Computed values

Compound  Symmetry  observed  Theory  Remark  Formation energy [eV atom⁻¹]
La2Ru3CoAl4  P-4m2  -  optB88-vdW  doubtful: it includes the strain energy of another functional's geometry  -0.48
MnAu2Sn  Fm-3m  -  AM05  doubtful: it includes the strain energy of another functional's geometry  0.03
NiV2Se6  C2/m  -  optPBE-vdW  doubtful: it includes the strain energy of another functional's geometry  -0.52
RbVOBr4  C2  -  rev-vdW-DF2  -  -1.58
ZnIrBr6  R-3  -  r²SCAN  -  -0.60
NaSrCoH6  F-43m  -  HSE06  -  -0.47
Ca6HfS8  Fm-3m  -  SCAN  doubtful: it includes the strain energy of another functional's geometry  -2.36
C12H24N2Se2  P-1  -  r2SCAN+D3(BJ)  -  -0.16
SnWSe4  C2/m  -  HSE06  doubtful: it includes the strain energy of another functional's geometry  -0.26
Pb3Ti2SnO9  Cm  -  revTPSS  doubtful: it includes the strain energy of another functional's geometry  -2.03
Pb2ZnWO6  Fm-3m  -  HSE06  doubtful: it includes the strain energy of another functional's geometry  -1.59
Sc6ZnTe2  P-62m  -  PET-OMat-S (machine-learned potential)  -  -0.63
Cr5Mo2  I4/mmm  -  revTPSS  doubtful: it includes the strain energy of another functional's geometry  0.12
AuIn2  I4/mcm  AuIn2 (Fm-3m): formation enthalpy = -18 kcal/mol, or -0.26 eV/atom (298.15 K)  TM  -  -0.17
Cd3Be2STe4  Cm  -  r²SCAN  -  -0.56
Hg2SiS4  I-42m  -  PBEsol  -  -0.40
NaSr2Fe2N3  Cc  -  r²SCAN  doubtful  -0.60
Zr2MnZn  P4/mmm  -  r2SCAN+rVV10  -  -0.09
CuIn3P2Te2  P-4m2  -  LDA  -  -0.15
SrCu3InS4  Ama2  -  AM05  doubtful: it includes the strain energy of another functional's geometry  -0.68
Zn2AlO4  I4/mmm  -  RPA@r2SCAN  -  -1.71
Fr3RbK2Bi2  P3m1  -  r²SCAN  -  -0.48
HfZr4C4O  I4/mmm  -  N12  -  -1.21
Rh3Cu2  R-3m  -  optB86b-vdW  doubtful: it includes the strain energy of another functional's geometry  0.04